Calculated properties

## α-cristobalite SiO2(101) with 4.9 single silanols per nm², etch step (*O)3Si(OH) + HF(g) + NH3(g) → (*O)3SiF + H2O(g) + NH3(g) (HF replacing OH, with NH3 as the proton's relay), 1.63 nm² cell
r²SCAN+rVV10 results
remark: this method missed its lab check on barriers; a higher saddle may lie on the way; other bonds change too; the saddle covers only a later part of the step
E(TS) − E(adsorbed state): 1.11 eV
highest overall barrier between any state and a later state, with the desorption step counted: 1.52 eV

## F-terminated Ge(111) with one F per top-layer Ge atom, etch step Cl2(g) → Cl (on a further Ge) + Cl (on a further Ge), with the surface's Ge-Ge and Ge-Ge parted, and Ge-F formed (the first reaction of Cl2 near the Ge-Ge back bond of (*Ge)GeF3; once the site has reacted with 2 F2), 1.25 nm² supercell
rev-vdW-DF2//r²SCAN+rVV10 results
remark: r2SCAN+rVV10 missed its lab check on barriers; an adsorbed atom starts beneath the surface; another bond may react more easily
E(TS) − E(adsorbed state): 0.65 eV
TS energy relative to separated reactants: 0.48 eV
Ea,overall (largest rise from any state to a later one): 0.65 eV